Calculated properties

The reaction O-H* + Ru(EtCp)(NC4H4) → O-Ru(EtCp)* + pyrrole (Ru(EtCp)(NC4H4) = (ethylcyclopentadienyl)(pyrrolyl)ruthenium) on methylated amorphous SiO2 with 2.8 × 10¹⁴ Si-CH3/cm² and 1.4 × 10¹⁴ OH/cm² (SiOCH model) (1.45 nm² surface unit cell) was studied in ωB97M-V//r²SCAN+rVV10 (remark: not checked against measurements; one patch of a glass that a learned potential made; the slab may have a lower form), where its energy change of reaction from isolated reactants to adsorbed products equals -0.09 eV, its reaction energy from the separated reactants to the separated products equals 1.13 eV and its ΔE_des (gaseous product) equals 1.22 eV. Within HSE06 on r²SCAN geometries, an O atom (bonded to 1 In and 3 Zn; 3.86 Å from the defect) at interstitial H (charge -1; as H on metal; nearest metals In at 1.9 Å, Zn at 1.9 Å, Zn at 2.5 Å, In at 3.2 Å and In at 3.3 Å) in amorphous InGaZnO4 (cooled at 3 K/ps) (remark: such values missed their lab check; a learned potential made the glass; usually not the lowest form at this charge; includes a lasting rearrangement of the glass) is found to have an oxygen-17 quadrupolar coupling C_Q of -2.47 MHz. scission of surface-bound SiH2OH into surface-bound SiH2 and OH on Mo(110) was studied in harmonic transition-state theory on rev-vdW-DF2 (remark: this method missed its lab check on barriers), where its log10 of the rate constant of the forward reaction in s⁻¹ at 200 °C equals 7.3, its log10 of the rate constant of the forward reaction in s⁻¹ at 300 °C equals 8.2, its log10 of the rate constant of the forward reaction in s⁻¹ at 400 °C equals 8.8 and its log10 of the backward rate constant in site⁻¹ s⁻¹ at 300 °C and unit coverages equals 5.1. an isolated pair of neutral Sn and Au atoms (lowest electronic state found, classical scattering by the repulsive part of the potential, Sn striking Au at rest, by laboratory energy) was studied in scalar-relativistic r²SCAN (remark: not checked against measurements), where its nuclear stopping cross section at 160 eV equals 433 eV Å², its nuclear stopping cross section at 481 eV equals 861 eV Å², its nuclear stopping cross section at 1603 eV equals 1650 eV Å² and its nuclear stopping cross section at 4808 eV equals 2790 eV Å². Within PBE0-D3(BJ) on r²SCAN+rVV10 geometries, the reaction Si-CH3 + HF → Si-F + CH4 of one molecule with one Si-CH3 bond in non-crystalline SiCN hydrogenated to 39 at.% H (cell formula Si36N22C28H54) (representative scissile bond of 1.87 Å, attacked Si center bearing 2 N and 2 C, departing C bearing 3 H and 1 Si, angled 107°, 111° and 115° from that bond) (remark: not checked against measurements; the glass is a bond-switching model) is found to have an energy of the pre-reaction complex relative to the gas-phase molecule and the bare glass of 0.40 eV. Within r²SCAN on r²SCAN+rVV10 geometries, reacted AlEt3 (split into C4H10Al (on Co) and C2H5 (on Co)) on pristine Co(0001) (surface coverage 1.19 nm⁻²) (remark: other products may be lower) is found to have a work function after adsorption of 3.99 eV. Within rev-vdW-DF2//r²SCAN+rVV10, the etch step *PtO + *O → PtO2(g) (the Pt is an adatom, and takes O from the terrace) on Pt(111) with a terrace O coverage of 0.9 nm⁻² (surface unit cell of 1.07 nm²) (remark: not checked against measurements; a structure isn't fully relaxed; its electronic state is in doubt) is found to have a reaction energy to the adsorbed product in its most stable configuration found of -0.47 eV and a desorption energy of the gaseous product from its lowest adsorbed form found of 2.84 eV. an unsupported 8-cation-layer ZrO2 (011) slab cleaved from the monoclinic P21/c phase (surface loading of 1 HCl for every 38 Å² of each face) was studied in r²SCAN+rVV10 (remark: not checked against measurements), where its mean bond length in cation plane 1 from each surface, averaged over both sides equals 2.146 angstrom, its mean bond length in cation plane 2 from each surface, averaged over both sides equals 2.140 angstrom, its mean bond length in cation plane 3 from each surface, averaged over both sides equals 2.140 angstrom and its mean bond length in cation plane 4 from each surface, averaged over both sides equals 2.140 angstrom.